Computed values

According to r2SCAN+rVV10, the reaction Al(TMEDA)* + 3 F* → Al vacancy + AlF3(TMEDA)(g) (TMEDA = tetramethylethylenediamine) at a top Al atom (originally bonded to 5 F) on amorphous AlF₃ (surface unit cell of 1.39 nm²) (remark: not checked against measurements; a state may be metastable; one site of one small amorphous model) has a desorption energy of the etch product of 4.19 eV.
At the r2SCAN+rVV10 level, the reaction Zr(CF3COO)2* + 2 F* → ZrF2(CF3COO)2(g) at the added Zr atom (originally bonded to 6 F) on β-phase ZrF₄(100) with a single added ZrF₄ unit (surface unit cell of 1.54 nm²) (remark: not checked against measurements) shows a desorption energy of the etch product of 3.48 eV.
According to ωB97M-V//r2SCAN+rVV10, the reaction Sc(Me2amd)2* + F* → Sc vacancy + ScF(Me2amd)2(g) (Me2amd = N,N'-dimethylacetamidinate) at a top Sc atom (originally bonded to 6 F) on ScF3(100) at its sixfold site (1.62 nm² cell) (remark: not checked against measurements; a state may be metastable; includes a rearrangement of the surface; the vacancy's form may be peculiar to r2SCAN+rVV10) has a desorption energy of the etch product of 4.44 eV.
At the r2SCAN+rVV10 level, the reaction Hf(Me2amd)* + 3 F* → Hf vacancy + HfF3(Me2amd)(g) (Me2amd = N,N'-dimethylacetamidinate) at a top Hf atom (originally bonded to 6 F) on HfF₄(-111) (surface unit cell of 1.78 nm²) (remark: not checked against measurements) shows a desorption energy of the etch product of 3.74 eV.
At the RPBE//r2SCAN+rVV10 level, the reaction HfCl4* → Hf vacancy + HfCl4(g) at a top Hf atom (originally bonded to 6 F) on HfF₄(-111) (surface unit cell of 1.78 nm²) (remark: not checked against measurements; a state may be metastable) shows a desorption energy of the etch product of -0.17 eV.
According to r2SCAN+rVV10, the reaction Zr(CF3COO)* + 3 F* → Zr vacancy + ZrF3(CF3COO)(g) at a top Zr atom (originally bonded to 6 F; already out on the surface, 6.4 Å from its lattice site) on fluorinated monoclinic ZrO2(-111), with 18.0 F per nm² (in a rebuilt form of the surface, 1.33 nm² cell) (remark: not checked against measurements; a state may be metastable; the surface has many rebuilt forms, and lower ones may exist; the surface is metastable, as it has a lower form) has a desorption energy of the etch product of 3.12 eV.
At the ωB97M-V//r2SCAN+rVV10 level, the reaction Sn(CF3COO)* + 3 F* → Sn vacancy + SnF3(CF3COO)(g) at a top Sn atom (originally bonded to 6 F) on SnF₄(001) (surface unit cell of 1.65 nm²) (remark: not checked against measurements) shows a desorption energy of the etch product of 4.22 eV.
At the ωB97M-V//r2SCAN+rVV10 level, the reaction Ga(HCOO)2* + F* → Ga vacancy + GaF(HCOO)2(g) at a top Ga atom (originally bonded to 5 F) on amorphous GaF3 (1.39 nm² cell) (remark: not checked against measurements; one site of one small amorphous model) shows a desorption energy of the etch product of 3.14 eV.